Simulation summary

Ti-doped Ru(10-11) (one substitutional Ti in the topmost layer) was studied in rev-vdW-DF2 (remark: this method missed its lab check on pure metals), where its formation energy of substitutional Ti on the Ru site (referenced to the elemental solids) equals -1.49 eV and its E_seg (vs. equivalent site 4.4 Å deep, negative when this site is preferred) equals -0.40 eV.

Within r²SCAN, Re on Ta's site in amorphous Ni50Ta50 (mean over sites) (remark: not checked against measurements; a learned potential made the glass; only 2 sites gave a value) is found to have a formation energy of the substitutional atom, bulk Re and Ta references of -0.24 eV.

H substituting for one Si atom at a depth of 0.5 Å in Si/Ti-terminated C54-TiSi2(131) (axes a < b < c, H sits at the side of the vacancy, whose formation is included) was studied in RPBE on rescaled rev-vdW-DF2 geometries (remark: the same calculation in rev-vdW-DF2 missed its lab check on pure metals), where its H-for-Si substitution energy vs. ½ H2(g) and bulk Si equals 1.31 eV and its E_seg (vs. equivalent site 4.6 Å deep, negative when this site is preferred) equals -0.89 eV.

substitutional silicon on an ruthenium site in a-Ru72B28 (site-averaged) was studied in r²SCAN (remark: not checked against measurements; a learned potential made the glass), where its formation energy of the substitutional atom, bulk Si and Ru references equals -0.88 eV.

Cu at one Ti site 0.2 Å deep in the TiN(100) slab was studied in RPBE on rescaled rev-vdW-DF2 geometries (remark: the same calculation in rev-vdW-DF2 missed its lab check on pure metals), where its formation energy of substitutional Cu on the Ti site (referenced to the elemental solids) equals 4.01 eV and its E_seg (vs. equivalent site 4.2 Å deep, negative when this site is preferred) equals -0.42 eV.

zirconium replacing one molybdenum atom 4.6 Å below the tetragonal MoSi2(110) surface terminated by molybdenum and silicon was studied in r²SCAN+rVV10 on rescaled rev-vdW-DF2 geometries (remark: the same calculation in rev-vdW-DF2 missed its lab check on pure metals), where its formation energy of substitutional Zr on the Mo site (referenced to the elemental solids) equals 1.23 eV.

Within PBEsol on r²SCAN geometries, substitutional zirconium on an tantalum site in a-Cu50Ta50 (site-averaged) (remark: not checked against measurements; a learned potential made the glass; only 2 sites gave a value) is found to have a formation energy of the substitutional atom, bulk Zr and Ta references of -0.04 eV.

Within RPBE on r²SCAN geometries, substitutional platinum on an palladium site in a-Pd80Si20 (site-averaged) (remark: not checked against measurements; a learned potential made the glass) is found to have a formation energy of the substitutional atom, bulk Pt and Pd references of 0.02 eV.